- model SiOCH: methylated a-SiO₂, 2.8 Si-CH₃ nm⁻², 1.4 OH nm⁻², reaction O-[C3H9Si]* + RuCp2 → O-Ru(C5H5)* + [C3H9Si]C5H5 (RuCp2 = bis(cyclopentadienyl)ruthenium) at a full inhibitor layer of (dimethylamino)trimethylsilane (bound by SiMe3(NMe2) + H* → SiC3H9* + C2H7N; 0.7 per nm²), 1.45 nm² cell, gas at 10 Pa: transition-state theory on r2SCAN+rVV10 (remark: not checked against measurements; a higher saddle may lie on the way; from a constrained structure, not a true saddle; one patch of a glass that a learned potential made; the slab may have a lower form; with estimated vibrations) log10 of the net turnover frequency in s⁻¹ at 150 °C, neglecting competing reactions -35.6, log10 of the net turnover frequency in s⁻¹ at 250 °C, neglecting competing reactions -28.7, log10 of the net turnover frequency in s⁻¹ at 350 °C, neglecting competing reactions -24.2
- bare Ru(0001), reaction Hf(NMe2)4 → Hf(NMe2)3* + NMe2* (Hf(NMe2)4 = tetrakis(dimethylamido)hafnium) at a full inhibitor layer of hexafluoroacetylacetone (enol) (bound by Hhfac → C5HO2F6* + ½ H2; 2.5 per nm²), 1.57 nm² cell, gas at 10 Pa: transition-state theory on optB88-vdW//r2SCAN+rVV10 (remark: not checked against measurements; an unconfirmed saddle; the inhibitors move aside, over an unknown barrier; the product can fall back, so it assumes a further step that takes 1 s; with estimated vibrations) log10 of the net turnover frequency in s⁻¹ at 150 °C, neglecting competing reactions -17.8, log10 of the net turnover frequency in s⁻¹ at 250 °C, neglecting competing reactions -17.7, log10 of the net turnover frequency in s⁻¹ at 350 °C, neglecting competing reactions -18.0